When an Al vacancy (VAl) in Al₃Pt₂ in #164 (Wyckoff site with 2 equivalent positions per conventional cell, oriented site-symmetry symbol 3m.) is calculated with RPBE + dilute-defect thermodynamics with r²SCAN vibrations (remark: the same calculation in r2SCAN missed its lab check on diffusion in compounds), the log10 of the equilibrium concentration per lattice site at 400 °C (stoichiometric crystal) is -14.0, the log10 of the equilibrium concentration per lattice site at 400 °C (0.2 at.% excess Al) is -17.7 and the log10 of the equilibrium concentration per lattice site at 400 °C (0.2 at.% excess Pt) is -9.1.
When an Al self-interstitial (Alᵢ) in ZrAl₃ in #221 (lowest-energy non-dumbbell interstitial found, in an open site) is calculated with PBEsol + dilute-defect thermodynamics with r²SCAN vibrations (remark: not checked against measurements), the log10 of the equilibrium concentration per lattice site at 400 °C (stoichiometric crystal) is -25.3, the log10 of the equilibrium concentration per lattice site at 400 °C (0.2 at.% excess Al) is -24.2 and the log10 of the equilibrium concentration per lattice site at 400 °C (0.2 at.% excess Zr) is -26.2.
When Al on Ti's site in Al3Ti in I4/mmm (D022 structure) is calculated with RPBE + dilute-defect thermodynamics with r²SCAN vibrations (remark: not checked against measurements), the log10 of the equilibrium concentration per lattice site at 400 °C (stoichiometric crystal) is -9.0, the log10 of the equilibrium concentration per lattice site at 400 °C (0.2 at.% excess Al) is -2.7 and the log10 of the equilibrium concentration per lattice site at 400 °C (0.2 at.% excess Ti) is -15.2.
We ran PBEsol + dilute-defect thermodynamics with r²SCAN vibrations on a Si vacancy (VSi) in LuSi in #63 (remark: the same calculation in r2SCAN missed its lab check on diffusion in compounds) and found that its log10 of the equilibrium concentration per lattice site at 400 °C (stoichiometric crystal) is -16.2, its log10 of the equilibrium concentration per lattice site at 400 °C (0.2 at.% excess Lu) is -2.4 and its log10 of the equilibrium concentration per lattice site at 400 °C (0.2 at.% excess Si) is -23.6.
We ran RPBE + dilute-defect thermodynamics with r²SCAN vibrations on a Si self-interstitial (Siᵢ) in VSi₂ in #180 (lowest-energy non-dumbbell interstitial found, in an open site) (remark: not checked against measurements) and found that its log10 of the equilibrium concentration per lattice site at 400 °C (stoichiometric crystal) is -30.4, its log10 of the equilibrium concentration per lattice site at 400 °C (0.2 at.% excess Si) is -25.0 and its log10 of the equilibrium concentration per lattice site at 400 °C (0.2 at.% excess V) is -34.0.
When a Si self-interstitial (Siᵢ) in CaSi₂ in #166 (near-⟨010⟩ Si-Si split interstitial on the Si site) is calculated with RPBE + dilute-defect thermodynamics with r²SCAN vibrations (remark: not checked against measurements), the log10 of the equilibrium concentration per lattice site at 400 °C (stoichiometric crystal) is -12.4, the log10 of the equilibrium concentration per lattice site at 400 °C (0.2 at.% excess Ca) is -15.5 and the log10 of the equilibrium concentration per lattice site at 400 °C (0.2 at.% excess Si) is -10.8.
We ran RPBE + dilute-defect thermodynamics with r²SCAN vibrations on an Al vacancy (VAl) in AlZr₃ in #221 (remark: the same calculation in r2SCAN missed its lab check on diffusion in compounds) and found that its log10 of the equilibrium concentration per lattice site at 400 °C (stoichiometric crystal) is -16.4, its log10 of the equilibrium concentration per lattice site at 400 °C (0.2 at.% excess Al) is -18.2 and its log10 of the equilibrium concentration per lattice site at 400 °C (0.2 at.% excess Zr) is -14.6.
We ran PBEsol + dilute-defect thermodynamics with r²SCAN vibrations on a Sc self-interstitial (Scᵢ) in AlSc in #221 (near-⟨101⟩ Sc-Sc split interstitial on the Sc site) (remark: not checked against measurements) and found that its log10 of the equilibrium concentration per lattice site at 400 °C (stoichiometric crystal) is -26.9, its log10 of the equilibrium concentration per lattice site at 400 °C (0.2 at.% excess Al) is -28.7 and its log10 of the equilibrium concentration per lattice site at 400 °C (0.2 at.% excess Sc) is -25.2.
We ran PBEsol + dilute-defect thermodynamics with r²SCAN vibrations on Si on Pd's site paired with interstitial Pd in PdSi in Pnma (lowest such form found) (remark: not checked against measurements) and found that its log10 of the equilibrium concentration per lattice site at 400 °C (stoichiometric crystal) is -17.1, its log10 of the equilibrium concentration per lattice site at 400 °C (0.2 at.% excess Pd) is -21.5 and its log10 of the equilibrium concentration per lattice site at 400 °C (0.2 at.% excess Si) is -13.0.
When Ti on Al's site in Al2Ti in Cmmm (site of multiplicity 2 and symmetry mmm, lowest such form found, with the a axis shorter than b) is calculated with RPBE + dilute-defect thermodynamics with r²SCAN vibrations (remark: not checked against measurements), the log10 of the equilibrium concentration per lattice site at 400 °C (stoichiometric crystal) is -7.8, the log10 of the equilibrium concentration per lattice site at 400 °C (0.2 at.% excess Al) is -12.9 and the log10 of the equilibrium concentration per lattice site at 400 °C (0.2 at.% excess Ti) is -2.7.
We ran RPBE + dilute-defect thermodynamics with r²SCAN vibrations on an Al antisite on the Ca site (AlCa) in CaAl₄ in #139 (remark: not checked against measurements) and found that its log10 of the equilibrium concentration per lattice site at 400 °C (stoichiometric crystal) is -5.6, its log10 of the equilibrium concentration per lattice site at 400 °C (0.2 at.% excess Al) is -2.7 and its log10 of the equilibrium concentration per lattice site at 400 °C (0.2 at.% excess Ca) is -18.7.
We ran RPBE + dilute-defect thermodynamics with r²SCAN vibrations on Al on Cu's site in Cu3Al in Pmmn (site of multiplicity 4 and symmetry m.., with the a axis shorter than b) (remark: not checked against measurements) and found that its log10 of the equilibrium concentration per lattice site at 400 °C (stoichiometric crystal) is -2.8, its log10 of the equilibrium concentration per lattice site at 400 °C (0.2 at.% excess Al) is -2.6 and its log10 of the equilibrium concentration per lattice site at 400 °C (0.2 at.% excess Cu) is -3.0.
When interstitial Al in PtAl2 in Fm-3m (in an open site, not as a dumbbell, lowest such form found) is calculated with PBEsol + dilute-defect thermodynamics with r²SCAN vibrations (remark: not checked against measurements), the log10 of the equilibrium concentration per lattice site at 400 °C (stoichiometric crystal) is -3.3, the log10 of the equilibrium concentration per lattice site at 400 °C (0.2 at.% excess Al) is -2.2 and the log10 of the equilibrium concentration per lattice site at 400 °C (0.2 at.% excess Pt) is -3.9.
When an Al self-interstitial (Alᵢ) in Al₃Ni₅ in #65 (near-⟨100⟩ Al-Ni split interstitial at the Ni site, cell setting with a < b) is calculated with RPBE + dilute-defect thermodynamics with r²SCAN vibrations (remark: not checked against measurements), the log10 of the equilibrium concentration per lattice site at 400 °C (stoichiometric crystal) is -27.7, the log10 of the equilibrium concentration per lattice site at 400 °C (0.2 at.% excess Al) is -27.0 and the log10 of the equilibrium concentration per lattice site at 400 °C (0.2 at.% excess Ni) is -28.4.
When a Mo self-interstitial (Moᵢ) in Mo₃Si in #223 (lowest-energy non-dumbbell interstitial found, in an open site) is calculated with r²SCAN + dilute-defect thermodynamics with r²SCAN vibrations (remark: not checked against measurements), the log10 of the equilibrium concentration per lattice site at 400 °C (stoichiometric crystal) is -53.0, the log10 of the equilibrium concentration per lattice site at 400 °C (0.2 at.% excess Mo) is -50.5 and the log10 of the equilibrium concentration per lattice site at 400 °C (0.2 at.% excess Si) is -55.5.
We ran RPBE + dilute-defect thermodynamics with r²SCAN vibrations on a Ti vacancy (VTi) in TiSi in #62 (remark: the same calculation in r2SCAN missed its lab check on diffusion in compounds) and found that its log10 of the equilibrium concentration per lattice site at 400 °C (stoichiometric crystal) is -14.7, its log10 of the equilibrium concentration per lattice site at 400 °C (0.2 at.% excess Si) is -5.2 and its log10 of the equilibrium concentration per lattice site at 400 °C (0.2 at.% excess Ti) is -24.5.
We ran RPBE + dilute-defect thermodynamics with r²SCAN vibrations on a Re antisite on the Al site (ReAl) in ReAl₆ in #63 (multiplicity 8, point symmetry 2..) (remark: not checked against measurements) and found that its log10 of the equilibrium concentration per lattice site at 400 °C (stoichiometric crystal) is -15.8, its log10 of the equilibrium concentration per lattice site at 400 °C (0.2 at.% excess Al) is -22.7 and its log10 of the equilibrium concentration per lattice site at 400 °C (0.2 at.% excess Re) is -6.3.
We ran PBEsol + dilute-defect thermodynamics with r²SCAN vibrations on titanium antisite on the silicon site paired with silicon interstitial in TiSi₂ in #63 (lowest-energy configuration found) (remark: not checked against measurements) and found that its log10 of the equilibrium concentration per lattice site at 400 °C (stoichiometric crystal) is -39.4, its log10 of the equilibrium concentration per lattice site at 400 °C (0.2 at.% excess Si) is -44.8 and its log10 of the equilibrium concentration per lattice site at 400 °C (0.2 at.% excess Ti) is -31.0.
We ran RPBE + dilute-defect thermodynamics with r²SCAN vibrations on a Ni antisite on the Al site (NiAl) in NiAl₃ in #62 (site symmetry .m., mult. 4) (remark: not checked against measurements) and found that its log10 of the equilibrium concentration per lattice site at 400 °C (stoichiometric crystal) is -9.4, its log10 of the equilibrium concentration per lattice site at 400 °C (0.2 at.% excess Al) is -14.8 and its log10 of the equilibrium concentration per lattice site at 400 °C (0.2 at.% excess Ni) is -5.4.
We ran RPBE + dilute-defect thermodynamics with r²SCAN vibrations on Si vacancy in Ru2Si in Pnma (remark: the same calculation in r2SCAN missed its lab check on diffusion in compounds) and found that its log10 of the equilibrium concentration per lattice site at 400 °C (stoichiometric crystal) is -17.8, its log10 of the equilibrium concentration per lattice site at 400 °C (0.2 at.% excess Ru) is -14.9 and its log10 of the equilibrium concentration per lattice site at 400 °C (0.2 at.% excess Si) is -20.8.
When a Si self-interstitial (Siᵢ) in Ta₂Si in #140 (lowest-energy non-dumbbell interstitial found, in an open site) is calculated with r²SCAN + dilute-defect thermodynamics with r²SCAN vibrations (remark: not checked against measurements), the log10 of the equilibrium concentration per lattice site at 400 °C (stoichiometric crystal) is -38.4, the log10 of the equilibrium concentration per lattice site at 400 °C (0.2 at.% excess Si) is -27.5 and the log10 of the equilibrium concentration per lattice site at 400 °C (0.2 at.% excess Ta) is -53.2.
We ran PBEsol + dilute-defect thermodynamics with r²SCAN vibrations on Al vacancy in Al2Lu in Fd-3m (remark: the same calculation in r2SCAN missed its lab check on diffusion in compounds) and found that its log10 of the equilibrium concentration per lattice site at 400 °C (stoichiometric crystal) is -11.2, its log10 of the equilibrium concentration per lattice site at 400 °C (0.2 at.% excess Al) is -13.7 and its log10 of the equilibrium concentration per lattice site at 400 °C (0.2 at.% excess Lu) is -8.8.
When Si vacancy in Zr2Si in I4/mcm is calculated with PBEsol + dilute-defect thermodynamics with r²SCAN vibrations (remark: the same calculation in r2SCAN missed its lab check on diffusion in compounds), the log10 of the equilibrium concentration per lattice site at 400 °C (stoichiometric crystal) is -17.4, the log10 of the equilibrium concentration per lattice site at 400 °C (0.2 at.% excess Si) is -27.4 and the log10 of the equilibrium concentration per lattice site at 400 °C (0.2 at.% excess Zr) is -5.7.
We ran PBEsol + dilute-defect thermodynamics with r²SCAN vibrations on Ni vacancy in NiSi2 in Fm-3m (remark: the same calculation in r2SCAN missed its lab check on diffusion in compounds; which defect holds an off-stoichiometry is unsure) and found that its log10 of the equilibrium concentration per lattice site at 400 °C (stoichiometric crystal) is -5.6, its log10 of the equilibrium concentration per lattice site at 400 °C (0.2 at.% excess Ni) is -7.7 and its log10 of the equilibrium concentration per lattice site at 400 °C (0.2 at.% excess Si) is -2.6.